* orthorhombic Hf<sub>3</sub>Ge<sub>3</sub>N<sub>8</sub> (space group Imm2): r²SCAN cell parameter a 5.953 Å, cell length b 6.238 Å, unit-cell parameter c 9.033 Å
* tetragonal CGeSi<sub>14</sub> (space group P-42m), P-on-Si substitution (site 4 of 5), 1-in-28 replacement: WC (remark: doubtful: it includes the strain energy of another functional's geometry) substitution energy E<sub>sub</sub> 0.1 eV
* (100)-oriented tetragonal ZrO<sub>2</sub> surface (space group P4<sub>2</sub>/nmc), 3.6 Å thick film: vdW-DF calculated smallest direct gap 3.579 eV [experimental value: ZrO2 (tetragonal, P42/nmc): smallest direct gap 5.87 eV (film, nanostructure, 5 nm layers in Al2O3 nanolaminate, Al2O3 absorption subtracted, optical transmission and reflection)]
* hexagonal MgGa<sub>3</sub> (space group P6<sub>3</sub>/mmc), neutral H interstitial, simulation box of 24 atoms: PBEsol (remark: doubtful) electronic DOS in a window of about ±0.4 eV centered on the Fermi energy 0.399 states/eV per atom
* (010)-oriented monoclinic Ga<sub>3</sub>AlAs<sub>4</sub> surface (space group Cm), 8.2 Å thick film: PBE average distance from each atom to its closest neighbor 2.474 Å, slab thickness between the outermost nuclei 6.641 Å, separation of the closest pair of atoms 2.450 Å
* fcc Au: PBE electronic DOS in a window of about ±0.2 eV centered on the Fermi energy 0.284 states/eV per atom, mean Fermi speed 13.44 10⁵ m/s
* TaNb5O15 (space group P1): PBEsol calculated bandgap 2.7 eV
* cubic HfAl<sub>2</sub> (space group Fd-3m), Au-on-Al substitution, 3.12% Au-doped: r²SCAN cell parameter a 7.425 Å, ⟨d<sub>NN</sub>⟩ (dopant site, 6-fold coordination) 2.599 Å, relative change in volume per atom 0.016 %
* tetragonal WMoGe<sub>2</sub>Si<sub>2</sub> (space group P4mm), Nb-on-W substitution, 1-in-4 replacement: PBE cell parameter a 3.288 Å, unit-cell parameter c 8.125 Å, ⟨d<sub>NN</sub>⟩ (dopant site, 10-fold coordination) 2.701 Å, relative change in volume per atom 0.858 %
* In<sub>3</sub>Al<sub>2</sub>GaSe<sub>6</sub>, sheet: r²SCAN (remark: doubtful) E<sub>vac</sub> − E<sub>CBM</sub> 4.2 eV
* monoclinic Bi<sub>2</sub>Sb<sub>2</sub>Se<sub>3</sub>TeS<sub>2</sub> (space group Pm), sheet, 2-layer: LDA (remark: doubtful) ionisation energy 5.7 eV
* rhombohedral B<sub>6</sub>N<sub>5</sub>P (space group R3), O-on-N substitution (site 2 of 3), 1-in-20 replacement: r²SCAN (remark: doubtful) maximum local spin moment 0.422 μ_B
* 3R-MoSe<sub>2</sub> (space group R3m), sheet, 1L nanosheet: optB86b-vdW E<sub>vac</sub> − E<sub>CBM</sub> 3.9 eV
* TiTaSi4 (space group F222), neutral Ti-on-Ta antisite, 36-atom cell, from the pure elements: WC (remark: doubtful: it includes the strain energy of another functional's geometry) formation energy -0.4 eV
* CrOCl, sheet: PBE+U maximum local spin moment 2.991 μ_B
* (110)-oriented monoclinic Cr<sub>3</sub>Se<sub>4</sub> surface (space group C2/m), 3.5 Å thick film: PBE γ<sub>surf</sub> 0.4 J/m^2
* (10-10)-oriented trigonal Pb<sub>3</sub>SeTe<sub>2</sub> surface (space group P-3m1), 11.8 Å thick film: PBE ionisation energy 4.6 eV
* Fe2CoNi (space group P4/mmm), (110) surface, 8.1 Å film: PBE (remark: doubtful: it includes the strain energy of another functional's geometry) γ<sub>surf</sub> 1.9 J/m^2
* tetragonal Mg<sub>2</sub>CdAs<sub>2</sub> (space group P-4m2): MACE-MPA-0 (machine-learned potential) ΔH<sub>f</sub> -0.4 eV atom⁻¹
* MgSnAs<sub>2</sub>, (11-20) film, with a thickness of about 9 Å, orientation given in the ordered crystal's own axes: PBE+D3(BJ) ionisation energy 5.1 eV
* hexagonal TaMoSe<sub>4</sub> (space group P-6m2), Te-on-Se substitution (next to 3 Ta), 1-in-16 replacement: r²SCAN+D3(BJ) cell parameter a 3.389 Å, unit-cell parameter c 13.09 Å, ⟨d<sub>NN</sub>⟩ (dopant site, 3-fold coordination) 2.761 Å, relative change in volume per atom 1.813 %
* Ni2GeSi (space group Pmc21): BLYP (remark: doubtful: it includes the strain energy of another functional's geometry) ΔH<sub>f</sub> -0.1 eV atom⁻¹
* NbO2 (space group I41/a), neutral H interstitial, 24-atom cell, Nb-rich: LAK (remark: doubtful: it includes the strain energy of another functional's geometry) formation energy 1.4 eV
* (001)-oriented simple cubic Ge surface, 10.8 Å thick film: MACE-MPA-0 (machine-learned potential) γ<sub>surf</sub> 0.4 J/m^2 [experimental value: Ge (Fd-3m): surface energy 1.06 J/m² ({111} implied)]
* monoclinic Al<sub>4</sub>SnO<sub>8</sub> (space group C2/m), neutral missing O atom (next to 4 Al), simulation box of 39 atoms: PBEsol average outward breathing displacement of the defect's nearest neighbours -0.035 Å, largest displacement of a host atom 0.242 Å
* PdNi2 (space group Immm), (010) surface, 5.3 Å film: PBEsol γ<sub>surf</sub> 2.3 J/m^2
* (11-20)-oriented rhombohedral CdZnSe<sub>2</sub> surface (space group R3m), 4.1 Å thick film: PBEsol E<sub>vac</sub> − E<sub>CBM</sub> 3.7 eV
* orthorhombic Ni<sub>2</sub>GaBi (space group Pmn2<sub>1</sub>): PBE electronic DOS in a window of about ±0.2 eV centered on the Fermi energy 0.612 states/eV per atom
* rhombohedral Al<sub>2</sub>Se<sub>3</sub> (space group R3), neutral missing Se atom (site 3 of 4), simulation box of 40 atoms: PBEsol average outward breathing displacement of the defect's nearest neighbours -0.280 Å, largest displacement of a host atom 0.298 Å
* rhombohedral WSiC<sub>2</sub> (space group R3m), neutral C-on-W antisite defect, 28-atom simulation cell, with respect to the elemental phases: revPBE (remark: doubtful: it includes the strain energy of another functional's geometry) formation energy 1.8 eV
* BaAl4 (space group I4/mmm), (100) surface, 9.0 Å film: PBEsol γ<sub>surf</sub> 0.9 J/m^2
* cubic Zr<sub>4</sub>Co<sub>7</sub>Ge<sub>6</sub> (space group Im-3m): PBE electronic DOS in a window of about ±0.4 eV centered on the Fermi energy 0.533 states/eV per atom